First-principles data

Calculations on a Rh substitutional on Hf in ordered Hf₀.₅Zr₀.₅O₂ (space group Pc) (polar orthorhombic phase, Hf and Zr in alternate (001) planes, charge 0, spin 1/2, about C1 symmetry, nucleus: Zr with 7 O at 2.08 to 2.30 Å, 3.65 Å from the atom with the most spin) with hybrid DFT (HSE06) (remark: not checked against measurements) yield a quadrupolar coupling constant of ⁹¹Zr of 26.4 MHz and an asymmetry parameter η of 0.30.

Calculations on Al on Si's site next to N on O's site in ZrSiO4 (space group I41/amd) (charge +3, spin 1/2, about C1 symmetry, nucleus: Zr with 8 O at 2.08 to 2.65 Å, 3.44 Å from the atom with the most spin) with PBEsol on HSE06 geometries yield a quadrupolar coupling constant of ⁹¹Zr of -41.2 MHz and a Voronoi atomic spin population ρ of 0.020 electrons.

With PBEsol on HSE06 geometries, we obtain for the Si-O pair (Si_Zr–Oᵢ) in monoclinic zirconium oxide (charge -1, spin 1/2, about C1 symmetry, nucleus: Zr with 8 O at 2.07 to 2.40 Å, 2.26 Å from the atom with the most spin) (remark: this charge is never the stable one) a quadrupolar coupling constant of ⁹¹Zr of 19.4 MHz and a Voronoi atomic spin population ρ of -0.008 electrons.

Calculations on the Zr-H pair (Zr_Al–Hᵢ) in corundum (aluminium oxide) (charge +1, spin 1/2, about C1 symmetry, nucleus: Zr with 1 H at 1.93 Å and 6 O at 1.99 to 2.14 Å, part of the defect, 1.93 Å from the atom with the most spin) with DD-PBE0 on HSE06 geometries (remark: this charge is never the stable one) yield a quadrupolar coupling constant of ⁹¹Zr of -5.03 MHz and a Voronoi atomic spin population ρ of 0.108 electrons.

Calculations on the Si-Zr pair (Si_Al–Zr_Al) in aluminium nitride (charge 0, spin 1, about C1 symmetry, nucleus: Zr with 5 N at 2.12 to 2.67 Å, part of the defect and with the most spin) with r2SCAN on HSE06 geometries (remark: not checked against measurements) yield a quadrupolar coupling constant of ⁹¹Zr of 15.0 MHz.

With PBEsol on HSE06 geometries, we obtain for the S-Zr pair (S_O–Zr_Hf) in monoclinic hafnium dioxide (space group P2₁/c) (charge +1, spin 1/2, on the O site with 3 Hf at a mean 2.08 Å, about C1 symmetry, nucleus: Zr with 6 O at 2.04 to 2.23 Å and 1 S at 2.89 Å, part of the defect, 2.89 Å from the atom with the most spin) (remark: this charge is never the stable one) a quadrupolar coupling constant of ⁹¹Zr of -48.2 MHz and a Voronoi atomic spin population ρ of 0.026 electrons.